Calculated properties

HSE06 predicts that ordered In0.6Al0.4P (R-3m, No. 166) (remark: doubtful: it includes the strain energy of another functional's geometry) has an E_form of -0.1 eV/atom.
r2SCAN gives Zn4CdMgP4 (C2/m, No. 12) a cell parameter a of 14.83 Å, a lattice parameter b of 3.945 Å, a lattice parameter c of 6.833 Å, a ρ of 4.879 g/cm^3, a ⟨d_NN⟩ of 2.483 Å and a conventional unit cell angle β of 117.3 degrees.
PBEsol+DMFT gives Sc4WMn5 (P4/mmm) a largest persistent d-electron local moment in the paramagnet of 2.311 Bohr magnetons and a maximum short-time (τ = 0) d-shell moment of 2.806 Bohr magnetons.
rSCAN gives BiAu2Cs4P (Amm2, No. 38) (remark: doubtful: it includes the strain energy of another functional's geometry) an E_form of -0.5 eV/atom.
r2SCAN+D3(BJ) predicts that CS2 (Cmce) (at 0.5 GPa) (remark: doubtful) has a hole effective mass (harmonic mean over directions) of 1.077 m_0.
PBEsol predicts that IrPtGe2Si2 (R-3m) (+2.4% biaxial strain in the (0001) plane) has an electronic density of states near the Fermi level (within about 0.2 eV) of 0.244 states/eV per atom and a half-trace of the in-plane stress tensor (compression negative) of 4.409 GPa.
PBEsol predicts that CoIrNb2 (R-3m, No. 166) (remark: doubtful) has a ⟨d_NN⟩ of 2.692 Å.
HSE06 gives HfNa2Cl4Br2 (C2/m, No. 12) an atomic volume of 32 Å³ per atom.
r2SCAN predicts that Ir7Ni (Fm-3m) (-1.5% uniaxial strain along [110]) has an electronic density of states near the Fermi level (within about 0.2 eV) of 0.800 states/eV per atom, a spin polarization near E_F of -8.89 % and a largest local magnetic moment (spin contribution) of 1.087 Bohr magnetons.
SevenNet-0 (machine-learned potential) gives CdSnSe (R3m) (remark: doubtful: it relaxed to a cell whose proportions differ from the given one's by over 8%) a bulk modulus B_0 of 24 GPa.
r2SCAN gives URe2 (Cmcm) (+2% biaxial strain in the (001) plane) a longest U–X distance (X = first-shell neighbor) of 2.651 Å and a lattice strain perpendicular to the (001) planes of -2.350 %.
PBEsol predicts that GaSc2N3 (Cmcm) (+1.5% biaxial strain in the (100) plane) has an atomic volume of 13 Å³ per atom.
MACE-MPA-0 (machine-learned potential) gives RhLi3O4 (I4/mmm, No. 139) an atomic volume of 11 Å³ per atom.
WC predicts that La2PdZnAs2O2 (P-4m2) has an electronic density of states near the Fermi level (within about 0.2 eV) of 0.442 states/eV per atom.
LDA (VWN) predicts that SnAlNb6 (Pm-3, No. 200) has an electronic density of states near the Fermi level (within about 0.2 eV) of 1.440 states/eV per atom.
SCAN gives ZrHfSe2Te2 (P-3m1, No. 164) an electronic density of states near the Fermi level (within about 0.4 eV) of 0.182 states/eV per atom.